First-principles data

| Compound | System | Method | Remark | Result |
|---|---|---|---|---|
| gas-phase abstraction Ir(ethylcyclopentadienyl)(CO)2 + OH → Ir(cyclo[C(CH2CH2)CHCHCHCH])(CO)2 + H2O | - | ωB97X-D3(BJ) | - | reaction entropy change ΔS at 298 K and a pressure of 1 bar 13.3 J/(mol K); ΔZPE of reaction -6.2 kJ mol⁻¹ |
| amorphous Ga-Zn oxide (Ga:Zn = 2:1) | O atom (bonded to 3 Ga; 3.24 Å from the defect) at an O vacancy (charge +2; the missing O was bonded to 2 Ga and 1 Zn; nearest metals Zn at 1.9 Å, Ga at 2.5 Å, Ga at 2.8 Å, Ga at 2.8 Å and Ga at 3.2 Å) | r²SCAN | not checked against measurements; a learned potential made the glass; without the cell's charged background, about 0.2 eV higher per unit of positive charge; with the core hole its sign may differ | O 1s binding energy shift without final-state effects, relative to the O average in the defect-free film 0.60 eV; ΔE_B(O 1s, initial state) with respect to the same site in the defect-free cell -0.03 eV |
| amorphous In-Zn oxide (In:Zn = 5:1) | O atom (of a hydroxyl; neighbours In at 2.13 Å (which has 6 O), In at 2.29 Å (5 O), In at 2.36 Å (6 O); H at 0.968 Å; 0.97 Å from the defect) at interstitial H (charge +1; as a hydroxyl; nearest metals In at 2.5 Å, In at 2.6 Å, In at 2.7 Å, In at 2.8 Å and In at 3.2 Å) | r²SCAN | not checked against measurements; a learned potential made the glass; without the cell's charged background, about 0.2 eV higher per unit of positive charge; with the core hole its sign may differ | O 1s binding energy shift without final-state effects, relative to the O average in the defect-free film 0.70 eV; ΔE_B(O 1s, initial state) with respect to the same site in the defect-free cell 0.94 eV |
| SiH3 on I/Mo(321) at an I precoverage of 6.3 atoms/nm² | 1.11 nm² cell | RPBE//rev-vdW-DF2 | the same calculation in rev-vdW-DF2 missed its lab check on clean surfaces | ΔE_f [SiH4(g)/H2(g) reference] -0.71 eV; change in adsorption energy relative to the clean surface (positive = weaker binding) 1.18 eV |